Computed values

| Compound | Space group | Case | Method | Remark | Result |
|---|---|---|---|---|---|
| reaction Rh(Me-amd)(CO)* → Rh(CO)* + Me-amd* on Al/Rh-terminated RhAl(110) | - | Me-amd: N,N'-dimethylacetamidinate | rev-vdW-DF2 | this method puts whole depositions too far uphill | ΔE_r (each adsorbed species calculated separately) 0.37 eV |
| α-cristobalite SiO2(101) with 4.9 single silanols per nm² | - | O atom (in C4H10AlO4; bonded to C and Al; accepting an H bond from O) of the adsorbed product of the step O-AlMe(OiPr)* + O3 → O-AlMe(OCMe2-OOOH)* (earlier: AlMe2(OiPr) monomer binds at O-H and loses Me as CH4), coverage 0.61 per nm² | r2SCAN ΔSCF on r2SCAN+rVV10 geometries | its lab check passed, but had no case like this; the product may have lower forms | O 1s XPS binding energy referred to the vacuum level of the surface before adsorption and calibrated to a single measured peak 537.03 eV; O 1s BE shift from the substrate signal -0.95 eV; initial-state contribution to the O 1s core-level shift relative to the substrate peak -0.73 eV; O 1s final-state shift vs. the substrate line -0.22 eV |
| TiP2 | Pnma | r²SCAN meta-GGA geometry, axes labelled c, a, b from longest to shortest | HSE06 + Boltzmann transport with a constant relaxation time | the same calculation in r2SCAN missed its lab check on Hall coefficients for a constant mean free path; so anisotropic that a polycrystal's value can lie far from the mean | 295 K ordinary Hall coeff. (low field, B along a, − for electrons, + for holes) 9.10 ×10⁻¹⁰ m³/C; initial slope dρ_H/dB of the ordinary Hall resistivity for B ∥ b at 295 K (negative if electron-like) -24.5 ×10⁻¹⁰ m³/C; ordinary Hall coefficient R_0 in the low-field limit (T = 295 K, H ∥ c, negative for electrons) -12.4 ×10⁻¹⁰ m³/C; low-field ordinary Hall constant at 295 K, averaged over field directions (positive if hole-like) -9.26 ×10⁻¹⁰ m³/C |
| a free-standing (010) film of 6 cation layers cut from monoclinic (P21/c) HfO2 | - | with 1 × (O added as a peroxide) on each face per 26 Å² cell | r2SCAN+rVV10 | not checked against measurements | average nearest-neighbour bond length in cation plane 1 counted inwards from the surface (mean of upper and lower faces) 2.130 Å; average nearest-neighbour bond length in cation plane 2 counted inwards from the surface (mean of upper and lower faces) 2.132 Å; average nearest-neighbour bond length in cation plane 3 counted inwards from the surface (mean of upper and lower faces) 2.118 Å |
| Ga-doped wurtzite Al0.75Sc0.25N with Ga on 16.7% of cation sites | - | (0001) film, biaxial strain ε = +1%, one quasi-random cation arrangement in an Al28Sc12Ga8N48 cell | r2SCAN+rVV10 | - | average Born effective charge of Al perpendicular to the c axis 2.62 e; mean Born effective charge of aluminum parallel to the c axis 2.73 e; average Born effective charge of Ga perpendicular to the c axis 2.67 e; mean Born effective charge of gallium parallel to the c axis 2.80 e; average Born effective charge of Sc perpendicular to the c axis 2.98 e; mean Born effective charge of scandium parallel to the c axis 3.30 e |
| free-standing GaSe monolayer with Sn at the Ga site | - | - | DFT-HSE06 | such sites, shapes and spins missed their lab check | net spin polarization N_↑ − N_↓ in the -1 charge state 0.0 μ_B; nearest-neighbor Sn–Ga distance in charge state -1 2.71 Å; Bader charge of Sn for the defect in charge state -1 0.72 e |
| Y11Ni4In9 | Cmmm | structure optimized with r2SCAN, axes chosen so that b > a > c | PBEsol + Boltzmann transport with a constant mean free path | the same calculation in r2SCAN missed its lab check; the mean Hall coefficient's sign depends on the scattering that is assumed; so anisotropic that a polycrystal's value can lie far from the mean | 295 K ordinary Hall coeff. (low field, B along a, − for electrons, + for holes) -2.25 ×10⁻¹⁰ m³/C; initial slope dρ_H/dB of the ordinary Hall resistivity for B ∥ b at 295 K (negative if electron-like) -3.65 ×10⁻¹⁰ m³/C; ordinary Hall coefficient R_0 in the low-field limit (T = 295 K, H ∥ c, negative for electrons) 18.3 ×10⁻¹⁰ m³/C; low-field ordinary Hall constant at 295 K, averaged over field directions (positive if hole-like) 4.15 ×10⁻¹⁰ m³/C |
| CdS | P63mc | I3 (T2) stacking fault on (0001) | HSE06 on r2SCAN geometries | not checked against measurements | planar fault energy 11.8 mJ/m² |